- monoclinic La3Ni4In2 (space group #12): DFT-r2SCAN shear modulus G 21.5 GPa, E-modulus 59.0 GPa, Poisson's ratio 0.37, crystallographic density D_x 7.58 g/cc, incompressibility K 76.3 GPa, A^U 1.2
- cubic BiPtSe (space group #198): DFT-r2SCAN shear modulus G 35.5 GPa, E-modulus 95.3 GPa, Poisson's ratio 0.34, crystallographic density D_x 11.7 g/cc, incompressibility K 101 GPa, A^U 0.09
- monoclinic TiWAs4 (space group #8): DFT-r2SCAN shear modulus G 101 GPa, E-modulus 241 GPa, Poisson's ratio 0.20, crystallographic density D_x 8.52 g/cc, incompressibility K 132 GPa, A^U 0.23
- orthorhombic NbMoB3 (space group #63): DFT-r2SCAN shear modulus G 217 GPa, E-modulus 527 GPa, Poisson's ratio 0.21, crystallographic density D_x 7.61 g/cc, incompressibility K 307 GPa, A^U 0.14
- tetragonal YMg2Cu2 (space group #139): DFT-r2SCAN shear modulus G 24.4 GPa, E-modulus 65.2 GPa, Poisson's ratio 0.34, crystallographic density D_x 4.52 g/cc, incompressibility K 66.6 GPa, A^U 2.0
- Ca2Au4ZnSi3 (space group P-4m2): DFT-r2SCAN shear modulus G 31.0 GPa, E-modulus 84.3 GPa, Poisson's ratio 0.36, crystallographic density D_x 8.85 g/cc, incompressibility K 99.4 GPa, A^U 0.43
- tetragonal K2HgSnSe4 (space group #121): r2SCAN+rVV10 shear modulus G 15.2 GPa, E-modulus 38.0 GPa, Poisson's ratio 0.25, crystallographic density D_x 5.28 g/cc, incompressibility K 25.5 GPa, A^U 0.47; vs experiment: K2HgSnSe4 (tetragonal): density = 5.237 g/cm³ (X-ray density)
- tetragonal PdSn5 (space group #140): DFT-r2SCAN shear modulus G 13.1 GPa, E-modulus 36.4 GPa, Poisson's ratio 0.39, crystallographic density D_x 7.60 g/cc, incompressibility K 55.6 GPa, A^U 2.1
- orthorhombic Ni3PtZn4 (space group #47): DFT-r2SCAN shear modulus G 69.1 GPa, E-modulus 183 GPa, Poisson's ratio 0.33, crystallographic density D_x 10.7 g/cc, incompressibility K 175 GPa, A^U 1.7
- hexagonal Sr2YZn6 (space group #191): DFT-r2SCAN shear modulus G 18.7 GPa, E-modulus 49.5 GPa, Poisson's ratio 0.33, crystallographic density D_x 5.27 g/cc, incompressibility K 45.4 GPa, A^U 0.48
- cubic NbMo15 (space group #221): DFT-r2SCAN shear modulus G 122 GPa, E-modulus 317 GPa, Poisson's ratio 0.30, crystallographic density D_x 10.1 g/cc, incompressibility K 267 GPa, A^U 0.29
- orthorhombic La3Ag2N (space group #65): DFT-r2SCAN shear modulus G 27.2 GPa, E-modulus 72.1 GPa, Poisson's ratio 0.32, crystallographic density D_x 7.33 g/cc, incompressibility K 67.8 GPa, A^U 0.40
- cubic Sc3CuO (space group #221): DFT-r2SCAN shear modulus G 74.2 GPa, E-modulus 182 GPa, Poisson's ratio 0.23, crystallographic density D_x 4.41 g/cc, incompressibility K 111 GPa, A^U 0.00
- tetragonal HfPd6Sn (space group #123): DFT-r2SCAN shear modulus G 75.9 GPa, E-modulus 199 GPa, Poisson's ratio 0.31, crystallographic density D_x 12.2 g/cc, incompressibility K 178 GPa, A^U 0.26
- rhombohedral La4Ag3In (space group #166): DFT-r2SCAN shear modulus G 14.9 GPa, E-modulus 40.9 GPa, Poisson's ratio 0.37, crystallographic density D_x 7.21 g/cc, incompressibility K 52.9 GPa, A^U 1.7
- trigonal Y2CuGa3 (space group #156): DFT-r2SCAN shear modulus G 58.2 GPa, E-modulus 141 GPa, Poisson's ratio 0.22, crystallographic density D_x 6.31 g/cc, incompressibility K 81.2 GPa, A^U 0.45
- cubic Ba2InRhO6 (space group #225): DFT-r2SCAN shear modulus G 80.4 GPa, E-modulus 205 GPa, Poisson's ratio 0.28, crystallographic density D_x 7.07 g/cc, incompressibility K 153 GPa, A^U 0.02
- trigonal YFeSbO6 (space group #149): r2SCAN+U shear modulus G 68.8 GPa, E-modulus 179 GPa, Poisson's ratio 0.30, crystallographic density D_x 5.41 g/cc, incompressibility K 147 GPa, A^U 0.61
- cubic ZnCoCr4O8 (space group #216): r2SCAN+U shear modulus G 77.4 GPa, E-modulus 206 GPa, Poisson's ratio 0.33, crystallographic density D_x 5.27 g/cc, incompressibility K 198 GPa, A^U 0.28
- orthorhombic WRh (space group #51): DFT-r2SCAN shear modulus G 153 GPa, E-modulus 395 GPa, Poisson's ratio 0.29, crystallographic density D_x 16.3 g/cc, incompressibility K 313 GPa, A^U 0.21
- YPt4Ag (space group F-43m): DFT-r2SCAN shear modulus G 78.0 GPa, E-modulus 205 GPa, Poisson's ratio 0.32, crystallographic density D_x 15.2 g/cc, incompressibility K 185 GPa, A^U 0.20
- Ag(AsF6)F (space group Imma): DFT-r2SCAN shear modulus G 5.9 GPa, E-modulus 15.1 GPa, Poisson's ratio 0.29, crystallographic density D_x 3.80 g/cc, incompressibility K 7.6 GPa, A^U 6.9
- trigonal PbRhTeO6 (space group #163): DFT-r2SCAN shear modulus G 45.3 GPa, E-modulus 117 GPa, Poisson's ratio 0.30, crystallographic density D_x 6.98 g/cc, incompressibility K 82.9 GPa, A^U 1.1
- orthorhombic Ca2Co2Rh3B4 (space group #69): DFT-r2SCAN shear modulus G 97.6 GPa, E-modulus 246 GPa, Poisson's ratio 0.26, crystallographic density D_x 6.59 g/cc, incompressibility K 170 GPa, A^U 0.13